Calculated properties

Within r2SCAN, YNi4Sn2 (space group I4/mcm, No. 140) is found to have a bare intraband plasma frequency ħω_p of 3.71 eV, a smallest principal Drude plasma energy ħω_p of 3.25 eV, an energy of the lowest plasmon mode of 13.97 eV, a −ε_1/ε_2 at 633 nm of 0.05, a solar absorptance α_s (opaque) of 46 % and a luminous transmittance T_lum for a 10 nm thin film of 32 %.

Within r2SCAN, Ag4SiO4 (space group P4_2/n, No. 86) is found to have a number of 4d electrons per silver atom in filled states of 9.8, a DOS-weighted average of E − E_VBM over occupied Ag 4d states of -2.98 eV, a number of 3p electrons per silicon atom in filled states of 0.9, a DOS-weighted average of E − E_VBM over occupied Si 3p states of -5.43 eV, a number of 2p electrons per oxygen atom in filled states of 5.1 and a DOS-weighted average of E − E_VBM over occupied O 2p states of -4.11 eV.

Within r2SCAN, Li2GaAlS4 (space group I-4, No. 82) is found to have an E_form of -1.3 eV atom⁻¹.

Mn3GeO6 (space group R3, No. 146) was studied in r2SCAN+U, where its depth of the opposite-spin VBM below the overall VBM equals 0.28 eV and its onset of opposite-spin states above the bottom of the conduction band equals 0.90 eV.

K4CePr3S8 (space group R-3m, No. 166) was studied in r2SCAN+rVV10, where its magnetic moment at the cerium sites with the 4f moments of praseodymium omitted equals 0.99 Bohr magnetons.

Within HSE06, NbSe3 (space group P2_1/m, No. 11) is found to have a computed bandgap energy of 0.0 eV.

Within r2SCAN, Ca2CuScO3Se (space group P4/nmm, No. 129) is found to have an electron mass m* in the basal (ab) plane of 0.32 m_e and a c-axis electron effective mass of 0.49 m_e.

Within r2SCAN, ScCr6Ge6 (space group Amm2) is found to have a magnetization M of 0.0 μB/atom.

HfTaC (space group Pnma) was studied in r2SCAN, where its number of 5d electrons per hafnium atom in filled states equals 3.0, its centre of gravity of the occupied Hf 5d states with respect to the Fermi energy equals -2.56 eV, its number of 5d electrons per tantalum atom in filled states equals 3.8, its centre of gravity of the occupied Ta 5d states with respect to the Fermi energy equals -2.70 eV, its number of 2p electrons per carbon atom in filled states equals 3.3 and its centre of gravity of the occupied C 2p states with respect to the Fermi energy equals -4.14 eV.

Within r2SCAN, NbV2Ga (space group P4/mmm, No. 123) is found to have an average volume of niobium atoms by Bader partitioning of 17.6 Å³, an average volume of vanadium atoms by Bader partitioning of 12.9 Å³ and an average volume of gallium atoms by Bader partitioning of 17.9 Å³.

Rb3Ac(BO3)2 (space group P-3m1) was studied in HSE06, where its computed direct gap E_g^dir equals 4.34 eV, its computed energy gap including spin-orbit interaction equals 4.35 eV and its computed smallest direct gap including spin–orbit coupling (SOC) equals 4.35 eV.

RbLi2IBr2 (space group P21/m) was studied in r2SCAN+rVV10, where its principal EFG component V_zz at the Rb site equals 1.09 ×10²¹ V/m², its rubidium electric field gradient (EFG) asymmetry parameter equals 0.29, its Rb quadrupolar coupling magnitude equals 3.52 MHz, its highest NQR transition frequency for Rb equals 1.79 MHz, its principal EFG component V_zz at the Li site equals -0.097 ×10²¹ V/m² and its lithium electric field gradient (EFG) asymmetry parameter equals 0.84.

W3MoSe8 (space group P-6m2, No. 187) was studied in r2SCAN + spin-orbit coupling, where its valence-band spin splitting equals 0.00 meV and its conduction-band spin splitting equals 33 meV.

Within r2SCAN, ZrCuAgZn (space group F-43m) is found to have an average volume of zirconium atoms by Bader partitioning of 14.2 Å³, an average volume of copper atoms by Bader partitioning of 16.2 Å³, an average volume of silver atoms by Bader partitioning of 19.6 Å³ and an average volume of zinc atoms by Bader partitioning of 14.8 Å³.

Mg3Rh2Au (space group Cmmm, No. 65) was studied in r2SCAN, where its bulk modulus equals 118 GPa.

Mg2Co6C (space group Fm-3m, No. 225) was studied in r2SCAN, where its J_s equals 0.82 T and its spin polarisation at the Fermi level equals 7 %.

Cs2RbCrO4 (space group C2, No. 5) was studied in r2SCAN+U, where its local magnetic moment on Cr equals 0.78 Bohr magnetons.

Y2Ni2Te (space group P-6m2, No. 187) was studied in r2SCAN, where its interband ε_2 at 3 eV equals 15 and its interband ε_2 at 5 eV equals 7.3.

Within r2SCAN+rVV10, BaLaCl5 (space group C2/c, No. 15) is found to have an energy above hull (E_hull) of 10 meV/atom, a cohesive energy of the solid of 4.79 eV atom⁻¹ and a ρ_calc of 3.97 g cm⁻³.

Cs2SrMnBr6 (space group P-3m1, No. 164) was studied in r2SCAN+U+rVV10, where its hole effective mass in the ab plane equals 1.4 m_e.

Within r2SCAN, La3B2N5 (space group P2_1/c, No. 14) is found to have a C44 of 64.9 GPa, a C55 of 66.6 GPa, a C66 of 72.0 GPa, a C15 of -1.4 GPa, a C25 of 0.3 GPa and a C35 of -1.6 GPa.

Within r2SCAN, CaPtCuSi2 (space group I-4m2, No. 119) is found to have a ρλ along the worst axis of 12.2 ×10⁻¹⁶ Ω m².

Within r2SCAN+rVV10, PuBrCl2 (space group Cc, No. 9) is found to have an absolute value of the spin moment μ_S at the Pu site (SOC included) of 4.54 Bohr magnetons and a net spin moment with SOC of 4.86 μB per formula unit.

Within r2SCAN+rVV10, In2AlCrTe6 (space group C2/c) is found to have a magnetization M of 0.0 μB/atom.